DFT results

The point defect In_{Cu} (site 1 of 2) in luzonite (Cu₃AsS₄) (1 in 12) was studied in r2SCAN+D4, where its substitutional energy equals 0.35 eV.
The neutral point defect Va_{Ba} (12-fold site) in monoclinic Al2 Ba3 Sn3 in P2₁/m, #11 (32-atom cell, from the pure elements) was studied in PET-OMat-S (machine-learned potential), where its formation enthalpy equals 2.00 eV.
AuCuF6 in R-3 was studied in DFT-HSE06 (remark: doubtful), where its calculated band gap equals 0.58 eV.
The point defect Cu_{Pt} (site 3 of 3) in orthorhombic Al3 La2 Pt4 Si1 in C222, #21 (1 in 12) was studied in DFT-r2SCAN, where its cell parameter a equals 5.973 angstrom, its lattice parameter b equals 6.206 angstrom, its unit cell dimension c equals 10.28 angstrom, its average bond length at the dopant site (5 nearest neighbors) equals 2.473 angstrom and its ΔV/V (per-atom volumes) equals -0.623 %.
A neutral C-on-N antisite (next to 6 Ti) in HfTi3C2N2 in P4/mmm (32-atom cell) was studied in DFT-r2SCAN, where its N(E) within ~0.4 eV of E_F equals 0.276 states/eV per atom.
The (100) facet of tetragonal N1 V8 in P4₂/mnm, #136 (12.9 Å film) was studied in DFT-PBEsol, where its workfunction equals 4.77 eV.
Within r2SCAN+SOC, tetragonal Ba1 Sb2 Zn2 in P4/nmm, #129 (remark: doubtful) is found to have a N(E) within ~0.2 eV of E_F of 0.327 states/eV per atom.
Within DFT-PBEsol, the (110) facet of cubic Co1 Mg1 Rh1 Si1 in F4̄3m, #216 (8.2 Å film) is found to have a N(E) within ~0.2 eV of E_F of 0.639 states/eV per atom.
Within PET-OMat-S (machine-learned potential), monoclinic Al1 Ga3 P2 Sb2 in Pm, #6 is found to have a mean atomic volume of 25.1 Å3/atom.
Within HISS, the (010) facet of monoclinic Nb1 Ni1 P1 Zr1 in P2₁/m, #11 (7.1 Å film) is found to have a N(E) within ~0.2 eV of E_F of 0.639 states/eV per atom.
Within DFT-PBEsol, the (010) facet of orthorhombic Co1 Cr1 P1 in Pnma, #62 (7.0 Å film) is found to have an average nearest-neighbor distance ⟨d_NN⟩ of 2.216 angstrom, a slab thickness d between the centres of the outermost atoms of 5.399 angstrom and a separation of the closest pair of atoms of 2.133 angstrom.
The (112̄0) facet of trigonal Al3 Nb1 Ti2 in P3̄m1, #164 (6.8 Å film) was studied in SevenNet-l3i5 (machine-learned potential), where its specific surface energy equals 1.22 J m-2.
Within DFT-PBEsol, fluorite-type PtSn₂ in Fm3̄m, #225 is found to have a N(E) within ~0.4 eV of E_F of 0.363 states/eV per atom.
Within DFT-r2SCAN, tetragonal Co1 Hf1 Si1 in P4/nmm, #129 is found to have a N(E) within ~0.2 eV of E_F of 0.646 states/eV per atom.
Within r2SCAN+D3(BJ), the (110) facet of tetragonal Nb5 Ru1 in P4/mmm, #123 (9.1 Å film) is found to have a workfunction of 4.43 eV.
The (100) facet of tetragonal Te1 Zn1 in P4₂/mnm, #136 (18.5 Å film) was studied in DFT-r2SCAN, where its E_vac − E_CBM equals 3.45 eV. As measured, Te1 Zn1 (cubic, F-43m) has an electron affinity of 3.53 eV (298 K).